DFT results

Compound	Symmetry	System	Functional	Energy of cleavage [J m-2]
gallium monosulfide	R$\bar{3}$m, #166	nanosheet, N = 2 layers	MACE-MPA-0+D3(BJ) (machine-learned potential)	0.31